Calculated properties

| Crystal | Space group | Functional | Mean atomic volume [Å^3/atom] |
|---|---|---|---|
| V6MoFe | Cmmm | r²SCAN | 13.1 |
| La6PtGa2 | P-62m | r²SCAN | 29.6 |
| Cs3Rb3Zn2O5 | Cm | r²SCAN | 23.8 |
| Tl3Cd2NiF9 | P-3m1 | r²SCAN+U | 15.8 |
| Ti2AgN | Pmmn | r²SCAN | 13.4 |
| Hf2Cu2Ga3 | C2/m | r²SCAN | 15.8 |
| Mg3Al8 | C2/m | r²SCAN | 17.5 |
| Zr3O3N2 | Cmc2_1 | r²SCAN | 14.4 |
| Ti6MoIn | R-3m | r²SCAN | 17.6 |
| La3PuO8 | Cmcm | r²SCAN | 14.8 |
| WMo2Te4S2 | P3m1 | r²SCAN+rVV10 | 23.5 |
| BaLuCo4O7 | Pna2_1 | r²SCAN+U | 13.4 |
| AmCl5 | P-1 | r²SCAN+rVV10 | 26.7 |
| YPdPt2Ge2 | P-3m1 | r²SCAN | 17.7 |
| LaIrPN | P4/nmm | r²SCAN | 15.9 |
| InSeBr | C2/m | r²SCAN+rVV10 | 30.9 |